Computed values

DFT (PBEsol) run on rhombohedral Co3Ge2SeS in #160 finished: formation energy from the elements = -0.3 eV atom⁻¹